Formula  Symmetry  System  Theory  Remark  Result
AgTe3  Im-3m  -0.75% uniaxial strain along [111]  revPBE+D3(BJ)  doubtful  density of states within about 0.2 eV of the Fermi energy 0.412 states/eV per atom; average vF 8.111 10⁵ m/s
LaPb3  Pm-3m  on the lattice of LaIn3  CHGNet 0.3.0 (machine-learned potential)  -  Voigt–Reuss–Hill shear modulus 7.96 GPa; E_Hill 23.13 GPa; elastic stiffness constant C11 85.02 GPa; elastic stiffness constant C12 80.03 GPa; elastic stiffness constant C44 16.40 GPa; Poisson's ratio from the Hill-averaged bulk and shear moduli 0.453
Ba2LiScO4  P4/mmm  +1% biaxial strain in the (001) plane  RPBE  -  hole conductivity effective mass (directional harmonic mean) 0.996 m₀
ZrMoN2  P-3m1  +3% biaxial strain in the (11-20) plane  DFT (LDA)  -  density of states within about 0.2 eV of the Fermi energy 0.295 states/eV per atom; E_strain 37.81 meV atom⁻¹; average in-plane normal stress (+ tensile, − compressive) 18.70 GPa
YAsSe2Te2  P-6m2  on the lattice of YTaSe2Te2  r²SCAN+SOC  -  density of states within about 0.2 eV of the Fermi energy 0.708 states/eV per atom
ScInN2  P4/mmm  -  DFT-r2SCAN  -  mass density 6.432 g/cm^3; mean nearest-neighbour distance 2.290 angstrom; a-axis lattice constant 3.238 angstrom; lattice parameter c 4.623 angstrom; ⟨d⟩ from the In site to its 6 NNs 2.297 angstrom
Co2PdNiGe4  Pm  +1% uniaxial strain along [010]  PET-OMat-S (machine-learned potential)  -  E_strain 0.219 meV atom⁻¹; uniaxial stress σ (positive in tension) 0.483 GPa
Sb2Se2Te  R3m  -1.5% biaxial strain in the (0001) plane  PBE0  -  calculated Eg 0.8 eV
Sr2BiNbO6  Pmm2  -  MACE-MPA-0 (machine-learned potential)  -  E_form -2.5 eV atom⁻¹
Nb4AsP3  C2  -  DFT-PBE  -  a-axis lattice constant 4.779 angstrom; b-axis lattice constant 11.51 angstrom; lattice parameter c 4.779 angstrom; mass density 6.819 g/cm^3; mean nearest-neighbour distance 2.549 angstrom; β (conventional cell) 90.45 °
HfNbTi2O8  Pmmm  +2% biaxial strain in the (001) plane  SevenNet-0 (machine-learned potential)  -  atomic volume 12 Å^3/atom
ThPb2  P4/nmm  -  DFT-r2SCAN  -  bulk modulus 65 GPa